the gas-phase reaction MgCp2 + HF → MgCpF + CpH was studied in transition-state theory on ωB97M-V//PBE0-D3(BJ) (remark: not checked against measurements; the reactants first form a complex; the barrier from the reactants' complex may be much higher), where its log10 of the rate per molecule in s⁻¹ under 100 Pa of the co-reactant (200 °C) equals 5.9, its log10 of the rate per molecule in s⁻¹ under 100 Pa of the co-reactant (300 °C) equals 5.4 and its log10 of the rate per molecule in s⁻¹ under 100 Pa of the co-reactant (400 °C) equals 5.2. the gas-phase reaction B(NEt2)3 + HF → BF(NEt2)2 + HNEt2 was studied in transition-state theory on ωB97M(2)//PBE0-D3(BJ) (remark: not checked against measurements; the barrier from the reactants' complex may be much higher), where its log10 of the rate per molecule in s⁻¹ under 100 Pa of the co-reactant (200 °C) equals -1.7, its log10 of the rate per molecule in s⁻¹ under 100 Pa of the co-reactant (300 °C) equals -0.9 and its log10 of the rate per molecule in s⁻¹ under 100 Pa of the co-reactant (400 °C) equals -0.3. Within transition-state theory on ωB97M(2)//PBE0-D3(BJ), the gas-phase reaction Ti(NMe2)4 + H2O → Ti(NMe2)3(OH) + HNMe2 (remark: not checked against measurements; the barrier from the reactants' complex may be much higher) is found to have a log10 of the rate per molecule in s⁻¹ under 100 Pa of the co-reactant (200 °C) of 1.4, a log10 of the rate per molecule in s⁻¹ under 100 Pa of the co-reactant (300 °C) of 1.5 and a log10 of the rate per molecule in s⁻¹ under 100 Pa of the co-reactant (400 °C) of 1.6. Within transition-state theory on ωB97M-V//PBE0-D3(BJ), the gas-phase reaction Si5H12 + HF → Si(SiH3)3F + SiH4 (remark: not checked against measurements; the barrier from the reactants' complex may be much higher) is found to have a log10 of the rate per molecule in s⁻¹ under 100 Pa of the co-reactant (200 °C) of -14.2, a log10 of the rate per molecule in s⁻¹ under 100 Pa of the co-reactant (300 °C) of -10.9 and a log10 of the rate per molecule in s⁻¹ under 100 Pa of the co-reactant (400 °C) of -8.6. Within transition-state theory on PBE0-D3(BJ), the gas-phase reaction B(OiPr)3 + NH3 → B(NH2)(OiPr)2 + iPrOH (remark: not checked against measurements; the barrier from the reactants' complex may be much higher) is found to have a log10 of the rate per molecule in s⁻¹ under 100 Pa of the co-reactant (200 °C) of -9.0, a log10 of the rate per molecule in s⁻¹ under 100 Pa of the co-reactant (300 °C) of -7.1 and a log10 of the rate per molecule in s⁻¹ under 100 Pa of the co-reactant (400 °C) of -5.7. Within transition-state theory on CCSD(T)//PBE0-D3(BJ), the gas-phase reaction Ge(NMe2)4 + NH3 → Ge(NH2)(NMe2)3 + HNMe2 (remark: not checked against measurements; the barrier from the reactants' complex may be much higher) is found to have a log10 of the rate per molecule in s⁻¹ under 100 Pa of the co-reactant (200 °C) of -12.0, a log10 of the rate per molecule in s⁻¹ under 100 Pa of the co-reactant (300 °C) of -9.4 and a log10 of the rate per molecule in s⁻¹ under 100 Pa of the co-reactant (400 °C) of -7.6. Within transition-state theory on PBE0-D3(BJ), the gas-phase reaction AlEt3 + NH3 → AlEt2(NH2) + C2H6 (remark: not checked against measurements; the barrier from the reactants' complex may be much higher) is found to have a log10 of the rate per molecule in s⁻¹ under 100 Pa of the co-reactant (200 °C) of 2.1, a log10 of the rate per molecule in s⁻¹ under 100 Pa of the co-reactant (300 °C) of 2.2 and a log10 of the rate per molecule in s⁻¹ under 100 Pa of the co-reactant (400 °C) of 2.3. Within transition-state theory on r2SCAN-D4//PBE0-D3(BJ), the gas-phase reaction RuCl3 + SiH4 → RuHCl2 + SiH3Cl (remark: not checked against measurements; the reactants first form a complex; oxidative addition wasn't searched) is found to have a log10 of the rate per molecule in s⁻¹ under 100 Pa of the co-reactant (200 °C) of 6.0, a log10 of the rate per molecule in s⁻¹ under 100 Pa of the co-reactant (300 °C) of 5.5 and a log10 of the rate per molecule in s⁻¹ under 100 Pa of the co-reactant (400 °C) of 5.1. Within transition-state theory on r2SCAN-D4//PBE0-D3(BJ), the gas-phase reaction Sb(OtBu)3 + NH3 → Sb(NH2)(OtBu)2 + tBuOH (remark: not checked against measurements; the barrier from the reactants' complex may be much higher) is found to have a log10 of the rate per molecule in s⁻¹ under 100 Pa of the co-reactant (200 °C) of -2.9, a log10 of the rate per molecule in s⁻¹ under 100 Pa of the co-reactant (300 °C) of -2.0 and a log10 of the rate per molecule in s⁻¹ under 100 Pa of the co-reactant (400 °C) of -1.4. Within transition-state theory on CCSD(T)//PBE0-D3(BJ), the gas-phase reaction Li(Me-amd) + H2O → Li(OH) + HMe-amd (Me-amd: N,N'-dimethylacetamidinato) (remark: not checked against measurements; the saddle lies below the separated products; the reactants first form a complex; the barrier from the reactants' complex may be much higher) is found to have a log10 of the rate per molecule in s⁻¹ under 100 Pa of the co-reactant (200 °C) of 3.2, a log10 of the rate per molecule in s⁻¹ under 100 Pa of the co-reactant (300 °C) of 3.9 and a log10 of the rate per molecule in s⁻¹ under 100 Pa of the co-reactant (400 °C) of 4.4. Within transition-state theory on r2SCAN-D4//PBE0-D3(BJ), the gas-phase reaction LaMe3 + NH3 → LaMe2(NH2) + CH4 (remark: not checked against measurements; the reactants first form a complex; the barrier from the reactants' complex may be much higher; at the collision or kT/h limit) is found to have a log10 of the rate per molecule in s⁻¹ under 100 Pa of the co-reactant (200 °C) of 7.0 and a log10 of the rate per molecule in s⁻¹ under 100 Pa of the co-reactant (300 °C) of 6.9. the gas-phase reaction Ga(dmap)3 + H2O → Ga(OH)(dmap)2 + Hdmap (dmap: 1-dimethylamino-2-propoxo) was studied in transition-state theory on ωB97M(2)//PBE0-D3(BJ) (remark: not checked against measurements; the barrier from the reactants' complex may be much higher), where its log10 of the rate per molecule in s⁻¹ under 100 Pa of the co-reactant (200 °C) equals -0.8, its log10 of the rate per molecule in s⁻¹ under 100 Pa of the co-reactant (300 °C) equals -0.4 and its log10 of the rate per molecule in s⁻¹ under 100 Pa of the co-reactant (400 °C) equals -0.1. Within transition-state theory on r2SCAN-D4//PBE0-D3(BJ), the gas-phase reaction TiCp2Me2 + NH3 → TiCp2Me(NH2) + CH4 (remark: not checked against measurements; the barrier from the reactants' complex may be much higher) is found to have a log10 of the rate per molecule in s⁻¹ under 100 Pa of the co-reactant (200 °C) of -11.1, a log10 of the rate per molecule in s⁻¹ under 100 Pa of the co-reactant (300 °C) of -8.8 and a log10 of the rate per molecule in s⁻¹ under 100 Pa of the co-reactant (400 °C) of -7.2. Within transition-state theory on CCSD(T)//PBE0-D3(BJ), the gas-phase reaction BF3 + H2S → BF2(SH) + HF (remark: not checked against measurements; the barrier from the reactants' complex may be much higher) is found to have a log10 of the rate per molecule in s⁻¹ under 100 Pa of the co-reactant (200 °C) of -12.0, a log10 of the rate per molecule in s⁻¹ under 100 Pa of the co-reactant (300 °C) of -9.4 and a log10 of the rate per molecule in s⁻¹ under 100 Pa of the co-reactant (400 °C) of -7.5. the gas-phase reaction ZrCp(NMe2)3 + HF → ZrF(NMe2)3 + CpH was studied in transition-state theory on r2SCAN-D4//PBE0-D3(BJ) (remark: not checked against measurements; the barrier from the reactants' complex may be much higher), where its log10 of the rate per molecule in s⁻¹ under 100 Pa of the co-reactant (200 °C) equals 1.4, its log10 of the rate per molecule in s⁻¹ under 100 Pa of the co-reactant (300 °C) equals 1.6 and its log10 of the rate per molecule in s⁻¹ under 100 Pa of the co-reactant (400 °C) equals 1.8. the gas-phase reaction Co(MeCp)(C2H4)2 + NH3 → Co(NH2)(C2H4)2 + MeCpH was studied in transition-state theory on r2SCAN-D4//PBE0-D3(BJ) (remark: not checked against measurements; the products need a change of spin; the barrier from the reactants' complex may be much higher), where its log10 of the rate per molecule in s⁻¹ under 100 Pa of the co-reactant (200 °C) equals -18.9, its log10 of the rate per molecule in s⁻¹ under 100 Pa of the co-reactant (300 °C) equals -14.9 and its log10 of the rate per molecule in s⁻¹ under 100 Pa of the co-reactant (400 °C) equals -12.1. Within transition-state theory on ωB97M-V//PBE0-D3(BJ), the gas-phase reaction InH3 + HF → InH2F + H2 (remark: not checked against measurements; the barrier from the reactants' complex may be much higher) is found to have a log10 of the rate per molecule in s⁻¹ under 100 Pa of the co-reactant (200 °C) of 2.3, a log10 of the rate per molecule in s⁻¹ under 100 Pa of the co-reactant (300 °C) of 2.6 and a log10 of the rate per molecule in s⁻¹ under 100 Pa of the co-reactant (400 °C) of 2.8. Within transition-state theory on ωB97M-V//PBE0-D3(BJ), the gas-phase reaction InEt3 + NH3 → InEt2(NH2) + C2H6 (remark: not checked against measurements; the barrier from the reactants' complex may be much higher) is found to have a log10 of the rate per molecule in s⁻¹ under 100 Pa of the co-reactant (200 °C) of -5.1, a log10 of the rate per molecule in s⁻¹ under 100 Pa of the co-reactant (300 °C) of -3.7 and a log10 of the rate per molecule in s⁻¹ under 100 Pa of the co-reactant (400 °C) of -2.8. the gas-phase reaction Ru(EtCp)(dmpd) + HF → Ru(EtCp)F + Hdmpd (dmpd: 2,4-dimethylpentadienyl) was studied in transition-state theory on CCSD(T)//PBE0-D3(BJ) (remark: not checked against measurements; the saddle lies below the separated products; the barrier from the reactants' complex may be much higher), where its log10 of the rate per molecule in s⁻¹ under 100 Pa of the co-reactant (200 °C) equals -9.2, its log10 of the rate per molecule in s⁻¹ under 100 Pa of the co-reactant (300 °C) equals -5.7 and its log10 of the rate per molecule in s⁻¹ under 100 Pa of the co-reactant (400 °C) equals -4.5. Within transition-state theory on ωB97M(2)//PBE0-D3(BJ), the gas-phase reaction Ti(NMe2)4 + H2S → Ti(NMe2)3(SH) + HNMe2 (remark: not checked against measurements; the barrier from the reactants' complex may be much higher) is found to have a log10 of the rate per molecule in s⁻¹ under 100 Pa of the co-reactant (200 °C) of 1.8, a log10 of the rate per molecule in s⁻¹ under 100 Pa of the co-reactant (300 °C) of 2.0 and a log10 of the rate per molecule in s⁻¹ under 100 Pa of the co-reactant (400 °C) of 2.1. Within transition-state theory on r2SCAN-D4//PBE0-D3(BJ), the gas-phase reaction Ti(NMe2)4 + HF → TiF(NMe2)3 + HNMe2 (remark: not checked against measurements; the reactants first form a complex; the barrier from the reactants' complex may be much higher) is found to have a log10 of the rate per molecule in s⁻¹ under 100 Pa of the co-reactant (400 °C) of 6.3. the gas-phase reaction RuF5 + SiH4 → RuHF4 + SiH3F was studied in transition-state theory on PBE0-D3(BJ) (remark: not checked against measurements; the reactants first form a complex; oxidative addition wasn't searched; at the collision or kT/h limit), where its log10 of the rate per molecule in s⁻¹ under 100 Pa of the co-reactant (300 °C) equals 6.8. Within transition-state theory on ωB97M(2)//PBE0-D3(BJ), the gas-phase reaction ZrCp(NMe2)3 + H2O → Zr(NMe2)3(OH) + CpH (remark: not checked against measurements; the barrier from the reactants' complex may be much higher) is found to have a log10 of the rate per molecule in s⁻¹ under 100 Pa of the co-reactant (200 °C) of -7.1, a log10 of the rate per molecule in s⁻¹ under 100 Pa of the co-reactant (300 °C) of -5.4 and a log10 of the rate per molecule in s⁻¹ under 100 Pa of the co-reactant (400 °C) of -4.3. Within transition-state theory on PBE0-D3(BJ), the gas-phase reaction WMe6 + NH3 → WMe5(NH2) + CH4 (remark: not checked against measurements; the barrier from the reactants' complex may be much higher) is found to have a log10 of the rate per molecule in s⁻¹ under 100 Pa of the co-reactant (200 °C) of -5.3, a log10 of the rate per molecule in s⁻¹ under 100 Pa of the co-reactant (300 °C) of -4.0 and a log10 of the rate per molecule in s⁻¹ under 100 Pa of the co-reactant (400 °C) of -3.1. the gas-phase reaction Si3H8 + HF → SiH(SiH3)2F + H2 was studied in transition-state theory on ωB97M(2)//PBE0-D3(BJ) (remark: not checked against measurements; the barrier from the reactants' complex may be much higher), where its log10 of the rate per molecule in s⁻¹ under 100 Pa of the co-reactant (200 °C) equals -12.1, its log10 of the rate per molecule in s⁻¹ under 100 Pa of the co-reactant (300 °C) equals -9.4 and its log10 of the rate per molecule in s⁻¹ under 100 Pa of the co-reactant (400 °C) equals -7.6. Within transition-state theory on CCSD(T)//PBE0-D3(BJ), the gas-phase reaction Si(NCO)4 + H2O → Si(NCO)3(OH) + HNCO (remark: not checked against measurements; the barrier from the reactants' complex may be much higher) is found to have a log10 of the rate per molecule in s⁻¹ under 100 Pa of the co-reactant (200 °C) of -10.1, a log10 of the rate per molecule in s⁻¹ under 100 Pa of the co-reactant (300 °C) of -8.0 and a log10 of the rate per molecule in s⁻¹ under 100 Pa of the co-reactant (400 °C) of -6.4. Within transition-state theory on r2SCAN-D4//PBE0-D3(BJ), the gas-phase reaction BBr3 + H2O → BBr2(OH) + HBr (remark: not checked against measurements; the barrier from the reactants' complex may be much higher) is found to have a log10 of the rate per molecule in s⁻¹ under 100 Pa of the co-reactant (200 °C) of 1.2, a log10 of the rate per molecule in s⁻¹ under 100 Pa of the co-reactant (300 °C) of 1.5 and a log10 of the rate per molecule in s⁻¹ under 100 Pa of the co-reactant (400 °C) of 1.7. the gas-phase reaction GaMe2(OiPr) + H2O → GaMe(OH)(OiPr) + CH4 was studied in transition-state theory on PBE0-D3(BJ) (remark: not checked against measurements; the barrier from the reactants' complex may be much higher), where its log10 of the rate per molecule in s⁻¹ under 100 Pa of the co-reactant (200 °C) equals -4.3, its log10 of the rate per molecule in s⁻¹ under 100 Pa of the co-reactant (300 °C) equals -3.1 and its log10 of the rate per molecule in s⁻¹ under 100 Pa of the co-reactant (400 °C) equals -2.3. Within transition-state theory on r2SCAN-D4//PBE0-D3(BJ), the gas-phase reaction AlEt3 + HF → AlEt2F + C2H6 (remark: not checked against measurements; the reactants first form a complex; the barrier from the reactants' complex may be much higher; at the collision or kT/h limit) is found to have a log10 of the rate per molecule in s⁻¹ under 100 Pa of the co-reactant (200 °C) of 7.0. the gas-phase reaction Ir(MeCp)(CO)2 + H2 → IrH(CO)2 + MeCpH was studied in transition-state theory on r2SCAN-D4//PBE0-D3(BJ) (remark: not checked against measurements; the saddle lies below the separated products; oxidative addition wasn't searched), where its log10 of the rate per molecule in s⁻¹ under 100 Pa of the co-reactant (200 °C) equals -11.8, its log10 of the rate per molecule in s⁻¹ under 100 Pa of the co-reactant (300 °C) equals -8.9 and its log10 of the rate per molecule in s⁻¹ under 100 Pa of the co-reactant (400 °C) equals -7.1. the gas-phase reaction ZrCp2Me2 + H2O → ZrCp2Me(OH) + CH4 was studied in transition-state theory on r2SCAN-D4//PBE0-D3(BJ) (remark: not checked against measurements; the barrier from the reactants' complex may be much higher), where its log10 of the rate per molecule in s⁻¹ under 100 Pa of the co-reactant (200 °C) equals 0.2, its log10 of the rate per molecule in s⁻¹ under 100 Pa of the co-reactant (300 °C) equals 0.4 and its log10 of the rate per molecule in s⁻¹ under 100 Pa of the co-reactant (400 °C) equals 0.6. the gas-phase reaction WBr4 + SiH4 → WHBr3 + SiH3Br was studied in transition-state theory on PBE0-D3(BJ) (remark: not checked against measurements; oxidative addition wasn't searched), where its log10 of the rate per molecule in s⁻¹ under 100 Pa of the co-reactant (200 °C) equals -3.8, its log10 of the rate per molecule in s⁻¹ under 100 Pa of the co-reactant (300 °C) equals -2.5 and its log10 of the rate per molecule in s⁻¹ under 100 Pa of the co-reactant (400 °C) equals -1.6.